HSE06 run on 2H-MoSe2, Cl at an interstitial site finished: distance from the Cl atom to its nearest neighbour, Se (charge +1) = 2.24 Å, distance from the Cl atom to its nearest neighbour, Se (charge -1) = 2.72 Å